First-principles data

r²SCAN+rVV10 predicts that the band of the O-H stretch of hydrogen-bonded OH bonded to Si (one mode per cell) at the reacting site after the step O-HfCl3* + iPrOH → O-HfCl2(OiPr)* + HCl (earlier: HfCl4 binds at O-H and loses Cl as HCl) on SiO2(101) (α-cristobalite, 4.9 single silanols/nm²) (slab model with a cell area of 1.6 nm²) (remark: the product may have lower forms) has a d_avg of the bonds involved in the stretching mode of 0.973 Å, a bond-projected interatomic force constant in Cartesian coordinates of 43.7 eV/Å² and a H···Cl H-bond distance of 2.20 Å.